Computed values

- nitrogen on the oxygen site with added hydrogen near the interface of a-HfO₂ on a-InGa₃Zn₂O₈, d_int = 0.6 Å (in a-InGa₃Zn₂O₈, from interface #1): r²SCAN (remark: one site in one model; includes a wider rearrangement of the stack; not checked against measurements) binding energy (positive if bound) relative to interstitial H 4.9 Å into the amorphous InGa3Zn2O8 (Fermi level at the CBM of amorphous InGa3Zn2O8) 0.94 eV